DFT results

Q: What does the study of adsorption in HSE06 (starting from r2SCAN+rVV10's structures) give for a (10-2)-oriented surface of AgHC2O2 in P21/c, no. 14?
A: The adsorption energy of CO by HSE06 is -0.47 eV.

Task: estimate the the study of doping limits (r2SCAN, against HSE06's band edges) result for NaSrAs in P-62m, no. 189.
Answer: n-type doping limit below the conduction-band bottom -0.45 eV and p-type doping limit above the valence-band top -0.39 eV

Task: estimate the DFT-r2SCAN result for Ca3GaGe3 in Imm2, no. 44.
Answer: calculated band gap 0.00 eV

Q: What does DFT-r2SCAN give for the (110) surface of V6CoIr in Pm-3?
A: The work function is 4.21 eV.

Q: What does r2SCAN+rVV10 give for Sc5Ga2Sb in I4/mcm, no. 140?
A: The calculated band gap is 0.00 eV.

Task: estimate the r2SCAN+U result for TiSnO4 in P-421m, no. 113.
Answer: shear modulus 108 GPa and Young's modulus 277 GPa

Task: estimate the DFT-r2SCAN result for VFe6Ge in R-3m, no. 166.
Answer: formation energy -0.09 eV per atom

Task: estimate the DFT-r2SCAN result for Y12Ni6Bi in Im-3, no. 204 (remark: the magnetic order is undecided).
Answer: largest atomic moment 0.07 μB, magnetisation 0.04 T, size of the spin polarisation at Fermi level 21 % and lead of parallel spins over the best other order 4 meV per magnetic atom

Q: What does DFT-HSE06 give for CuCdAlS3 in Cm?
A: The energy of the cheapest swap of two unlike atoms is 0.29 eV.

Task: estimate the DFT-r2SCAN result for TaSn in Immm, no. 71.
Answer: volume 20.1 Å³ per atom

Q: What does DFT-PBEsol give for C_i in orthorhombic IrSi?
A: The binding energy of one added C atom is -2.25 eV, the volume that one added C atom takes up is 13.0 Å³ and the change of the cell's net moment with one C atom added is 0.00 μB.

Q: What does DFT-HSE06 give for LaPr3Ga4O12 in Pm, no. 6?
A: The density is 7.32 g/cm³ and the energy above competing phases is 18 meV/atom.

Task: estimate the DFT-r2SCAN result for rocksalt BaTe.
Answer: magnetic moment 0.00 μB per atom

Task: estimate the DFT-r2SCAN result for O_i in Sr2Pt4Si2As in I-4m2, no. 119 (remark: with the framework broken).
Answer: binding energy of one added O atom 2.49 eV

Q: What does DFT-r2SCAN give for neutral V_O in Hf7ZrO16 in P-1, no. 2 (O-rich limit)?
A: The formation energy is 6.68 eV.

Q: What does the study of adsorption in HSE06+D4 (starting from r2SCAN's structures) give for a (010)-oriented surface of AgBO2 in Cc, no. 9?
A: The adsorption energy of OH by HSE06+D4 is 1.608 eV.